DFT results

| crystal | symmetry | case | method | E_vac − E_VBM [eV] |
|---|---|---|---|---|
| BiAlS₃(001) slab | P2₁/c, monoclinic | Bi termination above S and S, from the bulk band edges | r2SCAN+rVV10 | 5.1 |
| Ba(OH)Br(100) slab | Pnma, orthorhombic | H termination above Ba, from the bulk band edges | r2SCAN meta-GGA | 5.3 |
| HgZn2S3 | Fdd2 | (010) surface, ending in HgZnS2 over S, from the bulk band edges | r2SCAN meta-GGA | 6.2 |
| AgCu₃In₄Te₈(-211) slab | P1, triclinic | a half-occupied layer of Te termination above 2 Te, from the bulk band edges | r2SCAN+rVV10 | 4.9 |
| K₃ZnH₅(110) slab | I4/mcm, tetragonal | K₂H₂ termination above K, from the bulk band edges | r2SCAN meta-GGA | 4.4 |
| Ca₄Ti₃O₁₀(100) slab | Pbca, orthorhombic | 3 O termination above 2 O, from the bulk band edges | HSE06 hybrid DFT | 7.2 |
| kutnahorite (CaMn(CO₃)₂) | - | (10-14) face, O termination above O and CaMnC₂O₂, from the bulk band edges | r2SCAN+U | 5.9 |
| Na₆MnO₄(10-10) slab | P6₃mc, hexagonal | Na termination above 2 Na, from the bulk band edges | r2SCAN+U | 2.0 |